DFT results

| formula | space group | theory | computed band gap [eV] |
|---|---|---|---|
| La3IrSb5 | P63/mcm | r²SCAN+rVV10 | 0.00 |
| CeTaNb2C4 | R-3m | DFT (r2SCAN) | 0.00 |